First-principles data

compound, space group, theory, compression modulus [GPa]
Mg2Zn3Se5, R3m, MACE-MPA-0 (machine-learned potential), 52